Computed values

monoclinic NbZrW2C4 (P2/m) by PBEsol => N(E) within ~0.2 eV of EF 0.349 states/eV per atom, arithmetic mean of the Voigt and Reuss shear moduli 214.5 GPa, VRH Young's modulus 529.7 GPa, ν_VRH 0.235, longitudinal wave velocity of the polycrystalline aggregate 7.367 km/s, transverse acoustic velocity vT in polycrystalline form 4.337 km/s
tetragonal LiTiPb2O6 (I4/m) by LDA => N(E) within ~0.2 eV of EF 0.316 states/eV per atom
orthorhombic ZrV2N (Cmmm), at 10 GPa by MGGAC => N(E) within ~0.2 eV of EF 0.814 states/eV per atom, ⟨vF⟩ 2.341 10⁵ m/s
hexagonal Fe6InSi (P-6m2) by PBEsol => N(E) within ~0.2 eV of EF 0.588 states/eV per atom, spin polarization near EF -26.09 %, largest on-site spin moment 2.166 Bohr magnetons, E_MCA (positive: easy axis, negative: easy plane) -0.083 meV atom⁻¹, uniaxial magnetocrystalline anisotropy constant Ku (positive for easy axis) -1.102 MJ/m³, orbital contribution to the magnetic moment of the most magnetic element 0.054 Bohr magnetons
NpP (P63/mmc) by r2SCAN-L (remark: doubtful: it relaxed to a cell whose proportions differ from the given one's by over 8%) => N(E) within ~0.2 eV of EF 0.421 states/eV per atom, ⟨vF⟩ 1.314 10⁵ m/s, spin polarization near EF 98.67 %, largest on-site spin moment 3.872 Bohr magnetons, relative energy (rocksalt phase = 0) 67.26 meV atom⁻¹; vs measured: NpP (NaCl type, Fm-3m): ordered moment = 1.8 μB (for Np, smaller of two moments in 3+3- structure)
hexagonal Ta4SnC2Se (P-6m2) by PBEsol => N(E) within ~0.2 eV of EF 0.356 states/eV per atom
tetragonal RbCd4Bi3 (P4/mmm) by TM => N(E) within ~0.2 eV of EF 0.164 states/eV per atom
Lu4Pd5In (P4/mmm) by r2SCAN => N(E) within ~0.2 eV of EF 0.541 states/eV per atom, arithmetic mean of the Voigt and Reuss shear moduli 43.14 GPa, VRH Young's modulus 114.7 GPa, elastic constant C11 167.3 GPa, elastic constant C12 83.34 GPa, elastic constant C13 81.97 GPa
PbSiP2 (I-42d), on the lattice of CdSiP2 by LDA => N(E) within ~0.2 eV of EF 0.277 states/eV per atom
monoclinic Sr2NiI (P2_1/m), on the lattice of Sr2PtI by vdW-DF2 => N(E) within ~0.2 eV of EF 0.533 states/eV per atom
trigonal HfZr3Pb2As2 (P3m1) by optB88-vdW => N(E) within ~0.2 eV of EF 0.742 states/eV per atom
orthorhombic TiNb5NiPt (Pmm2), +0.75% biaxial strain in the (100) plane by PBEsol => N(E) within ~0.2 eV of EF 0.825 states/eV per atom, E_strained − E_unstrained 2.349 meV atom⁻¹, mean in-plane stress (negative in compression) 3.077 GPa
tetragonal Lu2BiO2 (I4/mmm), at 4 GPa by MS-PBEl => N(E) within ~0.2 eV of EF 0.106 states/eV per atom
cubic Sr2ScCuO6 (Fm-3m), on the lattice of Sr2ScAuO6 by r2SCAN => N(E) within ~0.2 eV of EF 0.582 states/eV per atom
trigonal Cr4Cd2CAs (P-3m1) by PBEsol (remark: not the ground state; doubtful) => N(E) within ~0.2 eV of EF 0.990 states/eV per atom, arithmetic mean of the Voigt and Reuss shear moduli 88.28 GPa, VRH Young's modulus 224.5 GPa, elastic constant C11 287.2 GPa, elastic constant C12 93.04 GPa, elastic constant C13 106.0 GPa
trigonal Ru5RhPt2 (P3m1), +0.75% uniaxial strain along [11-20] by optB88-vdW => N(E) within ~0.2 eV of EF 1.049 states/eV per atom
hexagonal CaAuSb (P6_3mc), +1.6% biaxial strain in the (10-10) plane by r2SCAN (remark: doubtful: the k-mesh, or the interpolation on it, may be too coarse) => N(E) within ~0.2 eV of EF 0.056 states/eV per atom
trigonal TiVMo2N4 (P3m1), on the lattice of ZrVMo2N4 by rSCAN => N(E) within ~0.2 eV of EF 0.493 states/eV per atom
orthorhombic IrCuAl2 (Cmme), at 6 GPa by r2SCAN+SOC => N(E) within ~0.2 eV of EF 0.074 states/eV per atom
beta′-CuZn, -0.75% biaxial strain in the (111) plane by LDA => N(E) within ~0.2 eV of EF 0.229 states/eV per atom, ⟨vF⟩ 13.30 10⁵ m/s, E_strained − E_unstrained 1.377 meV atom⁻¹, mean in-plane stress (negative in compression) -2.852 GPa
rhombohedral LaInH6 (R-3m) by vdW-DF3-opt1 => N(E) within ~0.2 eV of EF 0.138 states/eV per atom
WV4 (I4/m) by r2SCAN => N(E) within ~0.2 eV of EF 1.327 states/eV per atom
trigonal sodium titanium disulfide (P-3m1), at 5 GPa by AM05 => N(E) within ~0.2 eV of EF 0.505 states/eV per atom, ⟨vF⟩ 3.704 10⁵ m/s
FeCoPtNi (P2/m), -1% biaxial strain in the (100) plane by vdW-DF-C09 => N(E) within ~0.2 eV of EF 0.893 states/eV per atom, ⟨vF⟩ 3.282 10⁵ m/s, spin polarization near EF -53.96 %, largest on-site spin moment 2.802 Bohr magnetons
trigonal Ti2SnSe6 (P-31m), at 2 GPa by r2SCAN+D3(BJ) => N(E) within ~0.2 eV of EF 0.220 states/eV per atom
tetragonal NiPt5Zn4 (P4/mmm) by PBEsol => N(E) within ~0.2 eV of EF 0.568 states/eV per atom, spin polarization near EF -43.29 %, largest on-site spin moment 0.688 Bohr magnetons, E_MCA (positive: easy axis, negative: easy plane) -0.053 meV atom⁻¹, uniaxial magnetocrystalline anisotropy constant Ku (positive for easy axis) -0.622 MJ/m³, orbital contribution to the magnetic moment of the most magnetic element 0.044 Bohr magnetons
cubic TaCo2 (Fd-3m) by rev-vdW-DF2 => N(E) within ~0.2 eV of EF 1.480 states/eV per atom, spin polarization near EF -8.54 %, largest on-site spin moment 0.186 Bohr magnetons
trigonal Ir3CuAl6 (P3m1), +2% biaxial strain in the (0001) plane by v2-sregTM => N(E) within ~0.2 eV of EF 0.439 states/eV per atom
tetragonal Mg2HfPb (P4/mmm), +6.75% shear strain between [100] and [001] by WC => N(E) within ~0.2 eV of EF 0.479 states/eV per atom, ⟨vF⟩ 5.689 10⁵ m/s
trigonal PdCo2PtIn2 (P3m1) by HSE06 (remark: doubtful: the cells may differ in a second way, such as a distortion that only some of them made, so their differences needn't come from the stated change) => N(E) within ~0.2 eV of EF 0.307 states/eV per atom, spin polarization near EF -5.86 %, largest on-site spin moment 2.000 Bohr magnetons
tetragonal ZnMnPd6 (P4/mmm) by PBEsol => N(E) within ~0.2 eV of EF 1.015 states/eV per atom, spin polarization near EF -1.56 %, largest on-site spin moment 3.704 Bohr magnetons
tetragonal Ti2TaSn (P4_2/mmc), -2% biaxial strain in the (001) plane by HSE06 => N(E) within ~0.2 eV of EF 1.306 states/eV per atom, E_strained − E_unstrained 12.08 meV atom⁻¹, mean in-plane stress (negative in compression) -5.389 GPa